DFT results

[PBEsol on HSE06 geometries] zinc-blende InP (F-43m, #216), nearest-neighbor P_In–P_In pair, charge -1, spin 1/2, about C1 symmetry, nucleus: In with 4 P at 2.54 to 2.66 Å, 4.39 Å from the atom with the most spin (remark: this charge is never the stable one; the isotropic part lacks core polarization): isotropic ¹¹⁵In hyperfine coupling a = 413 MHz, axial ¹¹⁵In hyperfine coupling b (A∥ = a + 2b) = 6.90 MHz